[PET-OMat-S (machine-learned potential)] ZnSnCTe (I212121): ΔE_f = 0.44 eV atom⁻¹
[DFT-PBEsol] LuYZrTa (Pmm2): ΔE_f = 0.23 eV atom⁻¹
[DFT-PBEsol] WGe2 (I4/mmm): ΔE_f = -0.03 eV atom⁻¹
[DFT-PBE] lithium aluminum disulfide (Pmmm): ΔE_f = -0.90 eV atom⁻¹
[DFT-PBEsol] ordered Cs0.5Li0.5TaO3 (Pmm2): ΔE_f = -2.62 eV atom⁻¹
[PBE+U] Gd2Re3Al2B4 (C2/c): ΔE_f = -0.07 eV atom⁻¹
[DFT-PBEsol] Ba2InAsO6 (P4/mmm): ΔE_f = -2.04 eV atom⁻¹
[DFT (LDA)] WSnS4 (P-3m1) (remark: doubtful: it includes the strain energy of another functional's geometry): ΔE_f = -0.52 eV atom⁻¹
[DFT-PBE] Nb3V2CN4 (R-3m) (remark: doubtful: it includes the strain energy of another functional's geometry): ΔE_f = -0.84 eV atom⁻¹
[DFT-r2SCAN] TiTa2NbC4 (P2/m): ΔE_f = -0.84 eV atom⁻¹
[vdW-DF2] LiCd5O3F5 (R3m): ΔE_f = -2.06 eV atom⁻¹
[DFT (LDA)] ScIn2YN4 (C2/m) (remark: doubtful: it includes the strain energy of another functional's geometry): ΔE_f = -1.12 eV atom⁻¹
[DFT-r2SCAN] Cs2PbSnI6 (P4/mmm) (remark: doubtful: it includes the strain energy of another functional's geometry): ΔE_f = -1.25 eV atom⁻¹
[DFT (LDA)] Sr3Ti2PbO9 (P4/mmm): ΔE_f = -3.15 eV atom⁻¹
[DFT-PBEsol] Ge11C (Cm): ΔE_f = 0.20 eV atom⁻¹
[PBE+U] V2OF5 (P32): ΔE_f = -3.06 eV atom⁻¹
[DFT-r2SCAN] Ni2Co5Pt3 (P3m1) (remark: doubtful: it includes the strain energy of another functional's geometry): ΔE_f = 0.04 eV atom⁻¹
[vdW-DF-cx] Li4AgI5 (I4/mmm): ΔE_f = -1.46 eV atom⁻¹
[rVV10] TiGeSe4 (P2/m): ΔE_f = -0.56 eV atom⁻¹
[DFT-PBEsol] BaSrTi2O6 (Amm2) (remark: doubtful: it includes the strain energy of another functional's geometry): ΔE_f = -3.20 eV atom⁻¹
[DFT-PBEsol] RuNbO4 (Cmmm) (remark: doubtful: it includes the strain energy of another functional's geometry): ΔE_f = -1.92 eV atom⁻¹
[PET-OMat-S (machine-learned potential)] LiAuAgAl (F-43m): ΔE_f = -0.27 eV atom⁻¹
[DFT-PBEsol] CaCdB4H16 (Cmm2): ΔE_f = -0.17 eV atom⁻¹
[DFT-PBEsol] ordered Cd0.2Zn0.8O (Cm): ΔE_f = -1.38 eV atom⁻¹